Calculations on a K interstitial defect ($\mathrm{K_{i}}$) in α-quartz SiO$_{2}$ in P3$_{2}$21 (net magnetization 0 μB (q = +1), 1 μB (q = 0)) with DD-r2SCAN (remark: one charge is never the lowest (negative U)) yield a mass-weighted structural difference ΔQ = (Σ m$_{i}$ ΔR_i²)^½ between charge states +1 and 0 of 9.92 amu^½ Å and a maximum atomic displacement between charge states +1 and 0 of 0.87 Å. Calculations on a Pt interstitial defect ($\mathrm{Pt_{i}}$) in gallium nitride GaN (net magnetization 1 μB (q = +1), 0 μB (q = 0)) with HISS yield a mass-weighted structural difference ΔQ = (Σ m$_{i}$ ΔR_i²)^½ between charge states +1 and 0 of 3.47 amu^½ Å and a maximum atomic displacement between charge states +1 and 0 of 0.20 Å.